Computed values

MgSc2MoO6 (R3), neutral Sc-on-Mo antisite, 40-atom cell; r2SCAN; mean outward relaxation of the nearest neighbours around the defect: 0.063 Å; greatest distance moved by any host atom: 0.096 Å
Ti5Al2C2N (R-3m), Sn substituting for Ti (next to 3 C), 1 in 20; PBEsol; electronic DOS in a window of about ±0.4 eV centered on the Fermi energy: 0.405 states/eV per atom
cubic PtCu₃ (Pm-3m), Al(Cu) center, 1 out of 24; PET-OMAD-S (machine-learned potential); substitutional energy: -1.9 eV
monoclinic Ag₂Al₂TeSe₃ (C2); PET-MAD-S 1.6+D3(BJ) (machine-learned potential); atomic volume: 26 A^3/atom
tetragonal KAg₂PSe₄ (I-42m); PBEsol; formation enthalpy: -0.4 eV atom⁻¹
hexagonal Zr₂AgZn₆ (P6/mmm); SevenNet-0 (machine-learned potential) (remark: without LO-TO splitting); top zone-centre optical mode: 187 cm⁻¹
Ni10Ag2ZnSb3 (P4mm), middle pair; PET-MAD-S 1.6 (machine-learned potential); pair interaction energy E_int (negative values indicate attraction): -0.905 eV
La4Ag2O (I4/mmm), (001) surface, 15.1 Å film; r2SCAN; avg. NN distance r_NN: 2.693 Å; slab thickness d between the centres of the outermost atoms: 12.60 Å; separation of the closest pair of atoms: 2.423 Å
Sc3In2Al3N8 (R3m); HSE06; formation enthalpy: -1.1 eV atom⁻¹
MgPt2Si2 (C2/m), neutral Pt-on-Mg antisite, 30-atom cell, from the pure elements; MACE-MPA-0 (machine-learned potential); defect formation energy: 1.1 eV
KHBr2 (I4/mcm), Se substituting for Br, 1 in 16; optB86b-vdW; net spin magnetization integrated over the cell: 1 μ_B; largest single-site spin moment (m_max): 0.462 μ_B
orthorhombic ordered In₀.₅Ga₀.₅Sb (Pmc2₁); SCAN+rVV10; theoretical energy band gap: 0.0 eV; vs lab value: In0.5Ga0.5Sb (alloy, F-43m): band gap 0.43 eV
tetragonal Pt₂NiCuAl₄ (P4mm); MACE-MPA-0 (machine-learned potential); atomic volume: 13 A^3/atom
FePd3 (R-3m), (11-20) surface, 6.8 Å film; r2SCAN; electronic DOS in a window of about ±0.2 eV centered on the Fermi energy: 0.797 states/eV per atom; spin polarisation in the vicinity of the Fermi level: -43.25 %; largest single-site spin moment (m_max): 3.456 μ_B
hexagonal Sc₃Ru₂IrAl₃ (P-62m), (10-10)-oriented surface, 17.6 Å thick; HSE06; theoretical energy band gap: 0.0 eV
A15 Nb₃Ge; AM05; electronic DOS in a window of about ±0.4 eV centered on the Fermi energy: 1.113 states/eV per atom